| compound | symmetry | functional | calculated minimum direct band gap [eV] | calculated Eg (with SOC) [eV] | calculated smallest direct gap including spin–orbit coupling (SOC) [eV] |
|---|---|---|---|---|---|
| Cs3TaF8 | P63mc, #186 | HSE06 hybrid DFT | 6.20 | 6.11 | 6.11 |